Computed values

## one silver atom incorporated on the aluminum sublattice of CoAl at 2.1 Å below the Al/Co-terminated (110) face
rev-vdW-DF2 results
vertical offset of Ag above the highest atoms of the clean substrate: -2.09 Å
displacement Δr of Ag from its nominal lattice site: 0.03 Å
nearest Ag–Co separation: 2.50 Å
nearest Ag–Al separation: 2.83 Å
net Bader charge of Ag: -0.46 e
largest shift in a host atom's position: 0.14 Å

## substitutional Ag at the Pt site 1.0 Å below the Si-terminated PtSi(011) surface, lattice parameters b < a < c, Ag moves off the lattice site on relaxation
rev-vdW-DF2 results
vertical offset of Ag above the highest atoms of the clean substrate: 0.18 Å
displacement Δr of Ag from its nominal lattice site: 1.29 Å
nearest Ag–Si separation: 2.60 Å
nearest Ag–Pt separation: 2.87 Å
net Bader charge of Ag: 0.02 e
largest shift in a host atom's position: 0.38 Å

## Ag substituting for one Al atom in the outermost atomic layer of Al-terminated Al3Ta(110)
rev-vdW-DF2 results
vertical offset of Ag above the highest atoms of the clean substrate: 0.14 Å
displacement Δr of Ag from its nominal lattice site: 0.14 Å
nearest Ag–Al separation: 2.68 Å
nearest Ag–Ta separation: 2.96 Å
net Bader charge of Ag: -0.93 e
largest shift in a host atom's position: 0.07 Å

## Ag substituting for one Ru atom in the first layer of the Ru(0001) surface
rev-vdW-DF2 results
vertical offset of Ag above the highest atoms of the clean substrate: 0.44 Å
displacement Δr of Ag from its nominal lattice site: 0.44 Å
nearest Ag–Ru separation: 2.81 Å
net Bader charge of Ag: -0.14 e
largest shift in a host atom's position: 0.07 Å